{"compound": "O vacancy with added F near the amorphous HfO2/amorphous InGa3Zn2O8 interface", "system": "0.2 Å into the amorphous HfO2 from interface 1", "method": "r2SCAN", "remark": "one site in one model; shallow levels aren't counted", "Fermi-level-independent charge state in the band gap of amorphous InGa3Zn2O8 [e]": 1}
{"compound": "H_i point defect near the interface of a-Al2O3 on a-InGa3Zn2O8", "system": "4.1 Å into the amorphous Al2O3 from interface 2, bonded to 1 O at charge +1, bonded to 2 Al at charge -1", "method": "TASK", "remark": "one site in one model; shallow levels aren't counted", "Fermi-level-independent charge state in the band gap of amorphous InGa3Zn2O8 [e]": 1}